Simulation summary

crystal & case & functional & remark & polar ejection angle θ of HfF$_{3}$(OH) at the moment of escape [°] & in-plane COM kinetic energy of the outgoing HfF$_{3}$(OH) as it escapes the surface [eV] & KE_rot + KE_vib of HfF$_{3}$(OH) as it clears the surface [eV] & E$_{kin}$ of the slab at the instant the ejected HfF$_{3}$(OH) clears the surface [eV] & largest slab-atom displacement at the moment the ejected HfF$_{3}$(OH) comes clear [angstrom] \\
\hline
fluorinated monoclinic HfO2(001), with 7.6 bridging F per nm², then modified (added HF: 0.9 per nm²) & recoil ejection of HfF from the surface, single-trajectory MD, 14.12 eV recoil of the whole HfF group along the outward surface normal, 4 Hf-O and 2 Hf-F bonds to the surface, Hf 1.74 Å below the highest atom, 1.06 nm² cell, 0 K & r²SCAN molecular dynamics & may be off, as the trajectory didn't conserve energy well & 26 & 0.50 & 0.57 & 1.87 & 3.27 \\